La1 Pd2 Te2 [Pnma] was studied in r²SCAN, where its principal plasma energy ratio ħω_p,mid/ħω_p,max equals 0.45, its flat-surface solar absorptance equals 57 %, its visible light transmittance of a film 10 nm thick equals 30 %, its plasmonic quality factor −ε1/ε2 at 633 nm equals 0.00, its power reflection coefficient at 633 nm equals 41 % and its difference in reflectivity between polarization directions at a wavelength of 633 nm equals 15 points.
Mo1 O6 Sn2 [P21/c] (temperature: 300) was studied in Boltzmann equation in r2SCAN, where its mode-averaged phonon linewidth normalized by frequency at room temperature with the r2SCAN meta-GGA equals 1.0 % and its coherence fraction κC/(κP + κC) at room temperature from r2SCAN BTE calculations equals 2.32 %.
Ba1 Li2 Si1(011) [Pmmn] was studied in r²SCAN, where its γ_surf equals 0.5 J/m^2.
Within r²SCAN, the (100) surface of Tb6RhCd5 [Immm] is found to have a work function Φ of 3.6 eV.
Within r²SCAN, Ba2 La1 Nb1 O6 [C2/m] is found to have a shear modulus G of 44 GPa and an E-modulus of 119 GPa.
O4 Pt1 Sn1(100) [I41md] was studied in r²SCAN, where its work function Φ equals 6.9 eV.
Within r²SCAN, B1 Ni4 Si1 [Pnma] is found to have a spectral width of the hyperbolic region of 0.00 eV, a C*ab of 4, a CIE 1976 lightness (L*) of 76, an a* of -1, a CIE b* of 4 and a minimum plasma frequency over polarization directions of 3.22 eV.
In the lab, NdGaO3 (Pnma) shows a band gap of 3.8 eV (single crystal). NdGaO3 [Pnma] was studied in HSE06 (remark: 4f levels left out), where its computed band gap Eg equals 5.5 eV.